Formula & Space group & Case & Theory & Calculated HOMO-LUMO energy gap ΔE$_{HL}$ [eV] \\
\hline
Ga$_{3}$Al$_{3}$AsSb$_{5}$ & P1, No. 1 & Te atom occupying a Sb lattice site (site 3 of 5), 1 of 10 replaced & GGA-PBE & 0.000 \\